Calculated properties

amorphous InGaZnO_x (In/Ga/Zn molar ratio 2/1/2), In atom (bonded to 6 O; 3.72 Å from the defect) at an O vacancy holding one H (charge -1; as H on metal; the missing O was bonded to 2 In and 1 Ga; nearest metals Ga at 1.6 Å, In at 1.6 Å, In at 2.8 Å, Ga at 3.2 Å and Zn at 3.5 Å); r²SCAN (remark: such values missed their lab check, which had only other elements; a learned potential made the glass; it may ionize in a larger cell; metals trap two of the electrons, and in HSE06 such forms are almost never as stable as charge +1); QCC C_Q for In-115: 176 MHz; asymmetry parameter of the nuclear quadrupole interaction: 0.72
Si/Ti-terminated Ti5Si3(0001) with adsorbed SiI2N(CH3)2; rev-vdW-DF2 (remark: the program warned about an electronic state; some starts fell apart, so it may be short-lived); nearest surface Ti distance from adsorbate N: 2.33 Å; nearest surface Ti distance from adsorbate Si: 2.55 Å; nearest surface Ti distance from adsorbate I: 2.95 Å; intramolecular C–N bond length of the adsorbed species: 1.48 Å; intramolecular N–Si bond length of the adsorbed species: 1.80 Å; intramolecular Si–I bond length of the adsorbed species: 2.61 Å
Ti3AlC(001)/m-HfO2(001)/Ti3AlC(001) stack, Al atom (bonded to 1 F at 1.90 Å and 8 Ti at 2.65 to 3.16 Å; bonded to the added F; 4.1 Å into the electrode from the electrode's outer plane) at interstitial F (4.1 Å into the electrode from the electrode's outer plane) in a stack; r²SCAN (remark: one small model of the interface; the stack's own moments are left out); q_Bader(Al) in the ground state: -0.75 e
hydrogenated amorphous carbon (a-C:H, 36 at.% H, C96H54 cell), reaction C=C + NH3 → C(NH2)-CH of one molecule with one C=C bond, at one 1.34 Å bond picked as typical, with the attacked C bonded to 1 H and 2 C, and the double bond's other C to 3 C at angles of 117° and 126° to the bond; PBE0-D3(BJ) on r2SCAN+rVV10 geometries (remark: the same calculation in r2SCAN+rVV10 missed its lab check on reaction energies; the glass is a bond-switching model); reaction energy relative to the gas-phase molecule and the pristine glass (negative = exothermic): 1.13 eV